Computed values

GaAl3As3Sb (R3m); PET-OMAD-S (machine-learned potential) (remark: without LO-TO splitting); ω_max(Γ) 363 cm⁻¹
rubidium mercury selenide Rb2HgSe (Fm-3m); r2SCAN meta-GGA (remark: without LO-TO splitting); ω_max(Γ) 87 cm⁻¹